{"formula": "Ta_6 on clean Si(100)-p(2×2) with buckled dimers", "case": "unreacted with the surface", "xc": "rev-vdW-DF2", "remark": "the same calculation in r2SCAN+rVV10 missed its lab check; an atom lies within the surface; a larger cell may hold a lower, longer shape; rests on an intact structure that is metastable against reacting with the surface; the flat form isn't level", "energy of the heaped or upright form less the flat-lying form [eV]": 0.39}
{"formula": "6-atom In cluster on the hydroxylated α-Al2O3(0001) surface (bridging OH density 15.3 nm⁻²)", "case": "unreacted with the surface", "xc": "rev-vdW-DF2", "remark": "the same calculation in r2SCAN+rVV10 missed its lab check; the flat form isn't level", "energy of the heaped or upright form less the flat-lying form [eV]": -0.02}
{"formula": "cluster of 2 Zn atoms on the clean Ti termination of TiN(111)", "case": "unreacted with the surface", "xc": "r2SCAN+rVV10", "remark": "this method missed its lab check; the program warned about an electronic state; the slab's magnetism may be an artefact", "energy of the heaped or upright form less the flat-lying form [eV]": 1.41}
{"formula": "2-atom copper nucleus on the surface of monolayer MoS2", "case": "unreacted with the surface", "xc": "rev-vdW-DF2", "remark": "the same calculation in r2SCAN+rVV10 missed its lab check", "energy of the heaped or upright form less the flat-lying form [eV]": -0.06}
{"formula": "Cu_5/α-MoO3(010) (clean surface)", "case": "unreacted with the surface", "xc": "r2SCAN+rVV10", "remark": "this method missed its lab check; may include a change of the surface itself; an atom lies within the surface; the program warned about an electronic state", "energy of the heaped or upright form less the flat-lying form [eV]": -0.06}
{"formula": "tantalum cluster (n = 4) on a bare TaN(100) substrate in the distorted cubic phase", "case": "unreacted with the surface", "xc": "PBEsol", "remark": "the same calculation in r2SCAN+rVV10 missed its lab check; rests on an intact structure that is metastable against reacting with the surface; a soft, vacancy-free slab, unlike the real crystal", "energy of the heaped or upright form less the flat-lying form [eV]": 2.99}
{"formula": "a 2-atom Ta cluster on α-cristobalite SiO2(101) with 4.9 F per nm²", "case": "unreacted with the surface", "xc": "HSE06+D3(BJ)//r2SCAN+rVV10", "remark": "the same calculation in r2SCAN+rVV10 missed its lab check; an atom lies within the surface; rests on an intact structure that is metastable against reacting with the surface", "energy of the heaped or upright form less the flat-lying form [eV]": 1.29}
{"formula": "m-HfO2(-111)-supported Sb_2 cluster (bare support)", "case": "unreacted with the surface", "xc": "r2SCAN+rVV10", "remark": "this method missed its lab check; the heaped form may be barely stable, or a saddle", "energy of the heaped or upright form less the flat-lying form [eV]": 0.93}